Simulation summary

## one W atom on free-standing monolayer h-BN with a six-atom hole (one ring), where it lands, in a periodic sheet of 66 atoms
HSE06+rVV10 on r2SCAN+rVV10 geometries results
HOMO energy relative to the vacuum level on the atom's side: -5.40 eV
LUMO energy relative to the vacuum level on the atom's side: -3.49 eV

## gas-phase protolysis CoCp(CO)2 + HCOOH → Co(HCOO)(CO)2 + CpH
ωB97M-V//ωB97X-D3(BJ) results
remark: this method missed its lab check on transition metals' reaction enthalpies
Δ$_{r}$H(298 K): 46.1 kJ/mol
reaction free energy ΔG at 100 °C and 1 bar: 32.4 kJ/mol
reaction free energy ΔG at 200 °C and 1 bar: 29.0 kJ/mol
reaction free energy ΔG at 300 °C and 1 bar: 25.6 kJ/mol
reaction free energy ΔG at 400 °C and 1 bar: 22.2 kJ/mol

## Ru thermal ALD on Ru(0001) with Ru(dmpd)2 as precursor and H$_{2}$O as co-reactant, doses: 10 Pa for 2 s then 100 Pa for 10 s, with 5 s purges, dmpd: 2,4-dimethylpentadienyl
a mean-field microkinetic model on optB88-vdW//rev-vdW-DF2 (worse than guessing on published processes) results
remark: this model missed its lab check; the model has no sink for the precursor's carbon, so any that stays limits growth
low-temperature edge of the ALD window for temperatures scanned from 50 to 400 °C: 300 °C

## otherwise clean Si$_{0.5}$Ge$_{0.5}$(001)(2×1) of an unrelaxed epilayer lattice-locked to silicon, −2.0% biaxial strain, reaction SiCl2* → SiCl* + Cl* (decomposition of an adsorbed fragment; the group's Cl moves to a surface Ge atom that is bonded to its site) bridging neighbouring atoms of two dimers in one row (Si and Si), surface cell area 2.36 nm²
RPBE//r2SCAN+rVV10 results
remark: not checked against measurements; one random arrangement of the alloy; the reference surface relaxed to a lower form
energy of the products relative to the reactants: 0.33 eV

## Ti-doped antipolar orthorhombic Pbca ZrO$_{2}$ with 6.25% of the cation sites occupied by Ti, ε$_{xx}$ = ε$_{yy}$ = -2% referred to the polar phase's (001) plane, this phase's own lowest-energy orientation, one SQS realization, Zr$_{30}$Ti$_{2}$O$_{64}$
HSE06 on r2SCAN+rVV10 geometries results
remark: not checked against measurements
highest occupied state relative to that of the polar Pca2_1 film (anion alignment): -0.12 eV
ΔE$_{C}$ relative to the polar Pca21 film (aligned at the anions): -0.23 eV

## monoclinic YAl$_{3}$N$_{4}$ [#8], Sb substituting for Y, alloy with ordered site occupancies
r2SCAN results
unpaired-electron count n$_{unp}$ at a net charge of +2: 0.0
unpaired-electron count n$_{unp}$ at a net charge of +1: 1
unpaired-electron count n$_{unp}$ at a net charge of 0: 0.0
on-site magnetic moment of Sb in the +1 charge state, integrated over the PAW sphere: 0.12 μB

## α-Ga2O3 [R-3c], P on Ga's site, charge +2, no free-carrier scattering, 1e20 defects/cm³
r2SCAN + T-matrix and Boltzmann transport results
remark: this method missed its lab check on dopants that give free carriers
mean phonon-defect scattering rate at 1.5 THz (mass perturbation only): 0.071 ns⁻¹
mean phonon-defect scattering rate at 2 THz (mass perturbation only): 0.23 ns⁻¹
mean phonon-defect scattering rate at 3 THz (mass perturbation only): 1.3 ns⁻¹
mean phonon-defect scattering rate at 4 THz (mass perturbation only): 6.9 ns⁻¹
mean phonon-defect scattering rate at 6 THz (mass perturbation only): 29 ns⁻¹
mean phonon-defect scattering rate at 8 THz (mass perturbation only): 40 ns⁻¹

## polar orthorhombic (Pca21) HfO2 with Nd on 6.25% of the cation sites and compensating vacancies on 1.56% of the O sites, (111) film at 0% biaxial strain, one quasi-random Hf30Nd2O63 cell
r2SCAN+rVV10 results
mean net Bader charge of Nd: 2.20 e
mean net Bader charge of Hf: 2.73 e
mean net Bader charge of O: -1.37 e

## amorphous oxide of In and Zn in the atomic ratio 1:3, Zn atom (bonded to 4 O at 1.93 to 2.05 Å), quenched, defect-free, sample ID 4
r2SCAN results
remark: such values missed their lab check; a learned potential made the glass
nuclear quadrupole coupling constant C_Q of ⁶⁷Zn: -17.9 MHz
EFG tensor asymmetry: 0.83

## pair of neutral V and Os atoms in vacuum, lowest potential curve found, separated-atom asymptote set to zero
scalar-relativistic ωB97M-V results
remark: not checked against measurements
interaction energy ΔE$_{int}$ at 0.7 Å: 675.4 eV
interaction energy ΔE$_{int}$ at 0.8 Å: 379.4 eV
interaction energy ΔE$_{int}$ at 0.9 Å: 217.7 eV

## Y-doped rocksalt Al$_{0.67}$Sc$_{0.33}$N with 4.17% of the cation sites substituted, zero external stress, random alloy modelled by one Al$_{30}$Sc$_{16}$Y$_{2}$N$_{48}$ SQS
LDA results
remark: not checked against measurements
a-axis lattice parameter: 4.219 Å

## beta-Si$_{3}$N$_{4}$ [#176], Y substituting for Si, spin magnetic moments of 1 and 0 μB in charge states -2 and -3, respectively, metastable in charge state -2
HISS results
remark: one charge is never the lowest (negative U); such barriers missed their lab check, and real ones can be far lower
classical electron capture barrier at charge -2 from the configuration coordinate diagram: 0.17 eV
Marcus barrier height for electron trapping at the defect with charge -2: 0.11 eV
hole capture barrier from Marcus theory (initial charge state -3): 1.66 eV